DFT results

Formula & Space group & Functional & Remark & Mixing energy relative to Mo2SbS2 and Re2SbS2 in the P21/m structure [meV per atom] \\
\hline
monoclinic MoReSbS2 & Pm, monoclinic & SCAN & doubtful: it includes the strain energy of another functional's geometry & -28.94 \\